First-principles data

| compound | symmetry | system | method | remark | result |
|---|---|---|---|---|---|
| kotulskite (PdTe) | P63/mmc | - | optPBE-vdW | - | density of states within about 0.4 eV of the Fermi level 0.513 states/eV per atom |
| Nb2VWC3 | R3m | (11-20) surface plane, 6.1 Å slab | optB88-vdW | - | theoretical band gap 0.0 eV |
| Ti4CP2N | P-3m1 | (11-20) surface plane, 7.8 Å slab | r2SCAN meta-GGA | - | density of states within about 0.2 eV of the Fermi level 0.438 states/eV per atom |
| Na2Li2PbSb2 | R-3m | - | HSE06 hybrid DFT | - | lattice constant a 4.943 Å; lattice constant c 25.52 Å; density 4.711 g/cm³; mean distance to the nearest neighbour 3.033 Å; shortest distance between two atoms 2.919 Å |
| ScAg2InO4 | P-3m1 | (10-10) surface plane, 14.0 Å slab | r2SCAN meta-GGA | - | electron affinity 4.5 eV |
| Zr6FeGa2 | P-62m | - | r2SCAN meta-GGA | - | formation energy -0.4 eV per atom |
| VO2 | P-1 | (010) surface plane, 5.0 Å slab | r2SCAN meta-GGA | - | electron affinity 5.1 eV |
| MgCo2As2 | Fmmm | - | HSE06 hybrid DFT | - | theoretical band gap 0.0 eV |
| MgNi2IrO6 | R3 | Sn_Ni (site 1 of 2), 1 in every 8 substituted | GGA-PBEsol | - | density of states within about 0.4 eV of the Fermi level 0.507 states/eV per atom; spin polarisation near the Fermi level 24.59 %; net spin moment of the cell 4.006 μB; largest spin moment on one atom 0.744 μB |
| Ba2AgZn3Sb4 | C222 | Ge_Sb (site 1 of 3), 1 in every 12 substituted | HSE06 hybrid DFT | - | substitution energy 0.2 eV |
| RhSi2 | Cmce | neutral Si vacancy (4-fold site), 48-atom cell, Si-rich | HSE06 hybrid DFT | doubtful: it includes the strain energy of another functional's geometry | formation energy 2.0 eV |
| DyRuAsO | P4/nmm | - | LDA+U | - | net magnetic moment 1.3 μB per atom |
| Pd2In3 | P-3m1 | - | HSE06 hybrid DFT | - | density of states within about 0.4 eV of the Fermi level 0.242 states/eV per atom |
| BaLa5Sb6 | C2/m | (010) surface plane, 6.9 Å slab | r2SCAN meta-GGA | - | density of states within about 0.2 eV of the Fermi level 0.714 states/eV per atom |
| In5N4P | R3m | - | DFT-LDA | - | volume 17 Å³ per atom |
| ZrNiCuSi2 | I-4m2 | (100) surface plane, 5.6 Å slab | SCAN+rVV10 | - | density of states within about 0.2 eV of the Fermi level 0.876 states/eV per atom |
| Ba2Cu3VS6 | C2/c | Cl substituting for S (4-fold site), 1 in 12 | B3PW91 | - | theoretical widest gap near the Fermi level 1.695 eV; theoretical gap between filled and empty levels 1.695 eV; net spin moment of the cell 1 μB; largest spin moment on one atom 1.071 μB |
| Zr3Ir4 | R-3 | Au_Ir (14-fold site), 1 in every 16 substituted | GGA-PBEsol | - | density of states within about 0.4 eV of the Fermi level 0.581 states/eV per atom |
| AgBi2F8 | C2/m | - | HSE06 hybrid DFT | - | density of states within about 0.4 eV of the Fermi level 0.098 states/eV per atom |
| BaSrMgAs2 | Cmc21 | (110) surface plane, 13.1 Å slab | PET-MAD-S 1.6 (machine-learned potential) | - | surface energy 0.9 J/m² |
| ScIn4AlN6 | C2 | V_N⁰ (next to 3 In and 1 Sc), 36-atom simulation cell, with respect to the elemental phases | MACE-MPA-0 (machine-learned potential) | - | formation energy 1.5 eV |
| BaWO4 | P21/m | - | GGA-PBEsol | - | volume 14 Å³ per atom |
| PtGaAl4 | Fddd | Pt_i⁰, 24-atom simulation cell, with respect to the elemental phases | HSE06 hybrid DFT | doubtful: it includes the strain energy of another functional's geometry | formation energy -1.0 eV |
| Zr4PtAg | P4/mmm | Pt_Ag⁰, 24-atom supercell | optB88-vdW | - | density of states within about 0.4 eV of the Fermi level 0.690 states/eV per atom |